Calculated properties

| Compound | Space group | System | Functional | Remark | Result |
|---|---|---|---|---|---|
| cubic scandia | - | ruthenium at an interstitial site (Ru_i) | DD-RSH-CAM | a lower state may be missing; this method missed its lab check on levels | emission linewidth at 300 K for hole capture by the +1 charge state 0.81 eV |
| rutile germania | P4_2/mnm | vanadium atom occupying a germanium lattice site | HSE06 | this method missed its lab check on levels | emission linewidth at 300 K for hole capture by the -1 charge state 0.68 eV |
| ordered Mg0.5Zn0.5O | Pmc2_1 | iridium atom occupying a zinc lattice site (IrZn), alloy with ordered site occupancies | DD-RSH-CAM | - | photoluminescence linewidth at 300 K for recombination of a conduction-band electron with the defect in charge state +2 0.82 eV |
| GaAl3P4 | P-43m | Bi on Ga's site, an ordered alloy | HSE06 | - | emission linewidth at 300 K for hole capture by the 0 charge state 0.23 eV |
| ordered In0.5Al0.5P | P-4m2 | sodium atom occupying an aluminum lattice site (NaAl) | HSE06 | - | photoluminescence linewidth at 300 K for recombination of a conduction-band electron with the defect in charge state -1 0.32 eV |
| ordered In0.25Al0.75P | P-43m | molybdenum at an interstitial site (Mo_i), alloy with ordered site occupancies | HSE06 | a lower state may be missing; this method missed its lab check on levels | emission linewidth at 300 K for hole capture by the 0 charge state 0.25 eV |
| ZrSiO4 (zirconium orthosilicate) | I4_1/amd | vanadium atom occupying a silicon lattice site | HSE06 | this method missed its lab check on levels | photoluminescence linewidth at 300 K for recombination of a conduction-band electron with the defect in charge state +1 0.79 eV |
| ordered Sc0.125Al0.875N | Cm | barium atom occupying an aluminum lattice site (BaAl), ordered compound, not a random alloy, Wyckoff site 2a, 4 × N at d_avg = 1.91 Å | DD-RSH-CAM | a lower state may be missing; this method missed its lab check on levels | photoluminescence linewidth at 300 K for recombination of a conduction-band electron with the defect in charge state 0 0.60 eV |
| Al7BN8 | Cm | silver at an interstitial site (Ag_i), alloy with ordered site occupancies | DD-RSH-CAM | a lower state may be missing; this method missed its lab check on levels | emission linewidth at 300 K for hole capture by the 0 charge state 0.87 eV |
| zircon-type hafnium orthosilicate | - | cobalt at an interstitial site (Co_i) | DD-RSH-CAM | a lower state may be missing; this method missed its lab check on levels | emission linewidth at 300 K for hole capture by the +1 charge state 0.73 eV |
| CuAu-ordered Ga0.5Al0.5As | - | vanadium atom occupying an aluminum lattice site, alloy with ordered site occupancies | HSE06 | this method missed its lab check on levels | emission linewidth at 300 K for hole capture by the -1 charge state 0.24 eV |
| MgZn7Se8 | F-43m | Sn on Se's site, an ordered alloy, on the 16e site with 4 Zn neighbours at a mean 2.47 Å | HSE06 | - | photoluminescence linewidth at 300 K for recombination of a conduction-band electron with the defect in charge state +1 0.38 eV |
| rhombohedral LaAlO3 | R-3c | Er on Al's site | HSE06 | - | photoluminescence linewidth at 300 K for recombination of a conduction-band electron with the defect in charge state +1 0.72 eV |
| rhombohedral yttrium oxyfluoride | R-3m | iridium atom occupying an yttrium lattice site (IrY) | HSE06 | - | photoluminescence linewidth at 300 K for recombination of a conduction-band electron with the defect in charge state 0 0.77 eV |